Calculated properties

formula  symmetry  theory  remark  directional harmonic mean hole mass ⟨1/mh*⟩⁻¹ [mₑ]
yttrium disulfide  P2_1/c  TM  doubtful: the gap is so narrow that the bands may be inverted  0.304